Calculated properties

1. amorphous SiO₂ surface with an OH density of 4.1 nm⁻², reaction O-H* + O-SnCl3* → (O)2SnCl2* + HCl (later ligand exchange; following O-H* + SnCl4 → O-SnCl3* + HCl; the grafted Sn is bonded to one O and one OH of the surface), surface cell area 1.45 nm²: r²SCAN+rVV10 (remark: one patch of a glass that a learned potential made) ZPE contribution to the activation energy -0.08 eV, ΔZPE of reaction (to separated products) -0.14 eV
2. clean InN(000-1)-(2×2) surface with In adatoms, reaction C3H8(g) → CH(CH3)2* + H* (dissociative adsorption; CH(CH3)2 goes to the In adatom and H to the N rest atom) at an adatom and the nearest rest atom (bare In and bare N), surface cell area 1.30 nm²: r²SCAN+rVV10 ZPE(TS) − ZPE(adsorbed state) -0.18 eV, zero-point energy correction to the transition-state energy relative to the separated reactants -0.17 eV, zero-point vibrational energy (ZPVE) correction to the adsorption energy of the reactant before it reacts 0.01 eV, difference in zero-point energy between the product and the separated reactants (product minus reactants) 0.03 eV
3. H-terminated Si(110) (one H per surface Si atom), reaction Si-H* + Si2Cl6 → Si-Si(SiCl3)Cl2* + HCl (ligand exchange on a hydrogen-ended surface; SiCl3 = trichlorosilyl), 1.25 nm² surface cell: r²SCAN+rVV10 ZPE contribution to Ea (from the adsorbed state) -0.09 eV, zero-point energy correction to the transition-state energy relative to the separated reactants -0.08 eV, ΔZPE of adsorption prior to reaction 0.01 eV, ZPE correction to the reaction energy from separated reactants to separated products -0.05 eV
4. OH-terminated amorphous InGaZnO₄ (6.9 OH nm⁻²), reaction O-H* + SiH2Cl2 → O-SiH2Cl* + HCl (first ligand exchange), 1.16 nm² surface cell: r²SCAN+rVV10 (remark: one patch of a glass that a learned potential made) ZPE contribution to Ea (from the adsorbed state) -0.02 eV, zero-point energy correction to the transition-state energy relative to the separated reactants 0.04 eV, ΔZPE of adsorption prior to reaction 0.05 eV, ZPE correction to the reaction energy from separated reactants to separated products -0.09 eV
5. clean (001)-oriented slab of monoclinic ZrO₂, etch step CH2F2(g) → CH2F (on 1 O and 1 Zr) + F (on 2 Zr), with the surface's Zr-O parted (CH2F2 breaking its C-F bond), surface unit cell of 1.07 nm²: r²SCAN+rVV10 (remark: the surface is metastable, as it has a lower form) ΔE_ZPE for the barrier measured from the adsorbed state -0.08 eV, zero-point energy correction to the transition-state energy, relative to the separated reactants -0.04 eV, ΔZPE_ads (before reaction) 0.04 eV, reaction ZPE change, ΔZPE_rxn (product minus separated reactants) 0.05 eV
6. clean ZnO(10-10) surface (wurtzite, B4), reaction Ti(OiPr)4 → Ti(OiPr)3* + OiPr* (dissociative adsorption), surface cell area 1.34 nm²: r²SCAN+rVV10 (remark: crowded by its periodic images) ZPE(TS) − ZPE(adsorbed state) -0.04 eV, zero-point energy correction to the transition-state energy relative to the separated reactants -0.04 eV
7. bare Ta(110) surface, reaction N2H4 → NHNH2* + H* (dissociative adsorption), surface cell area 1.23 nm²: r²SCAN+rVV10 ZPE(TS) − ZPE(adsorbed state) -0.17 eV, zero-point energy correction to the transition-state energy relative to the separated reactants -0.10 eV, zero-point vibrational energy (ZPVE) correction to the adsorption energy of the reactant before it reacts 0.07 eV, difference in zero-point energy between the product and the separated reactants (product minus reactants) -0.08 eV
8. MgCl2(10-14), ligand transfer Cl* + Htfac → tfac* + HCl (tfac = trifluoroacetylacetonate), which hands tfac to a top Mg atom (originally bonded to 5 Cl), 1.56 nm² cell: r²SCAN+rVV10 (remark: the saddle may be that of another motion) ΔE_ZPE for the barrier measured from the adsorbed state -0.13 eV, zero-point energy correction to the transition-state energy, relative to the separated reactants -0.11 eV
9. GaF₃(01-12) at its fivefold site, ligand transfer F* + AlH(CH3)2 → H* + AlF(CH3)2, which hands H to a top Ga atom (originally bonded to 5 F), surface unit cell of 2.01 nm²: r²SCAN+rVV10 (remark: the saddle covers only a later part of the step; the saddle may be that of another motion) zero-point energy (ZPE) contribution to the barrier height, relative to the path's starting point -0.01 eV, zero-point energy correction to the transition-state energy, relative to the separated reactants 0.10 eV
10. Re(0001) bearing 3.8 terrace Cl per nm², etch step *ReCl2 + *Cl → ReCl3(g) (the Re is an adatom, and takes Cl from the terrace), surface unit cell of 1.05 nm²: r²SCAN+rVV10 (remark: the saddle covers only part of the step; the saddle may be that of another motion) zero-point-energy contribution to the activation barrier -0.01 eV
11. H-terminated Ge(111) (one H per surface Ge atom), etch step (*Ge)Si(OH)3 + HF(g) → *GeH + SiF(OH)3(g) (HF breaking the last Si-Ge back bond), 1.25 nm² supercell: r²SCAN+rVV10 zero-point vibrational energy (ZPVE) correction to the barrier height from the adsorbed state -0.11 eV, ZPE correction to the transition-state energy relative to the separated reactants -0.01 eV, zero-point vibrational energy (ZPVE) correction to the pre-reaction adsorption energy 0.11 eV, ZPE correction to the reaction energy (separated reactants → separated products) -0.01 eV
12. hydroxylated bixbyite In2O3(111), with 3.4 bridging OH per nm², reaction O-GaCl2* + H2O → O-GaCl(OH)* + HCl (co-reactant's ligand exchange; following O-H* + GaCl3 → O-GaCl2* + HCl; the grafted Ga is bonded to one O and one OH of the surface), 1.78 nm² cell: r²SCAN+rVV10 ZPE(TS) − ZPE(adsorbed state) -0.15 eV, zero-point energy correction to the transition-state energy relative to the separated reactants -0.03 eV, zero-point vibrational energy (ZPVE) correction to the adsorption energy of the reactant before it reacts 0.12 eV, ZPE correction to the reaction energy, separated reactants → separated products -0.06 eV
13. bare W(110), reaction W(CO)5* → W(CO)4* + CO* (further dissociation; following W(CO)6 → W(CO)5* + CO*; the grafted W is bonded to four W of the surface), 1.13 nm² cell: r²SCAN+rVV10 zero-point-energy correction to the energy barrier from the initial state of the path 0.00 eV, ΔZPE of reaction 0.01 eV
14. otherwise bare Si(001) 2×1 surface whose outermost layer is Ge, reaction BCl* → B* + Cl* (decomposition of an adsorbed fragment; the group's Cl moves to a surface Ge atom that is two bonds from its site) bridging the two atoms of one dimer (Ge and Ge), 2.36 nm² surface cell: r²SCAN+rVV10 (remark: the reference surface isn't in its lowest form) ΔZPE of the activation barrier -0.02 eV
15. LiF surface with (100) orientation, ligand transfer F* + BBr3 → Br* + BFBr2, which hands Br to a top Li atom (originally bonded to 5 F), surface unit cell of 1.18 nm²: r²SCAN+rVV10 (remark: the saddle may be that of another motion) ΔE_ZPE for the barrier measured from the adsorbed state 0.01 eV, zero-point energy correction to the transition-state energy, relative to the separated reactants -0.02 eV
16. hydroxylated β-Ga2O3(010), with 5.8 terminal OH and 5.8 bridging OH per nm², reaction O-Sn(OMe)3* + H2O → O-Sn(OH)(OMe)2* + MeOH (co-reactant's ligand exchange; following O-H* + Sn(OMe)4 → O-Sn(OMe)3* + MeOH; the grafted Sn is bonded to two O and one OH of the surface), 1.37 nm² cell: r²SCAN+rVV10 ZPE(TS) − ZPE(adsorbed state) -0.08 eV, zero-point energy correction to the transition-state energy relative to the separated reactants 0.02 eV, zero-point vibrational energy (ZPVE) correction to the adsorption energy of the reactant before it reacts 0.11 eV, ZPE correction to the reaction energy, separated reactants → separated products 0.06 eV